compound, system, method, remark, intensity-weighted centroid of the harmonic frequencies [cm⁻¹]
Si(001)-(2×1):H surface (termination intact outside the sites involved), "band of the antisymmetric Ge-H stretch of GeH3 bonded to Ge (mixed with the antisymmetric Ge-H stretch of GeH3 bonded to Si; 2 modes per cell) at the reacting site after the step Ge2H6(g) → GeH3* + GeH3* (at neighbouring atoms of two dimers in one row (bare Si and bare Ge)), lateral cell size 2.4 nm²", DFT-PBEsol, the product may have lower forms, 2079